Simulation summary

We ran rev-vdW-DF2 on the band of the antisymmetric C-H stretch of CH3 bonded to N (the higher in wavenumber of 2 such; one mode per cell) at the reacting site after the step O-Hf(C5H5)(NMe2)2* → O-HfH(C5H5)(NMe2)* + MeN=CH2 (earlier: HfCp(NMe2)3 binds at O-H and loses NMe2 as HNMe2) on α-cristobalite SiO2(101) with a single-silanol density of 4.9 nm⁻² (1.6 nm² surface cell) (remark: the product may have lower forms) and found that its mean length of the bonds involved in the stretch is 1.099 Å. When the band of the symmetric N-H stretch of NH2 bonded to Si (one mode per cell) at the reacting site after the step N-H* + SiMe3(NMe2) → N-SiMe3* + HNMe2 on (2×1)-reconstructed Si(100) surface with each dimer capped by one NH2 and one H and all NH2 on the same side of the row (1.2 nm² surface cell) is calculated with rev-vdW-DF2 (remark: the product may have lower forms), the mean length of the bonds involved in the stretch is 1.025 Å.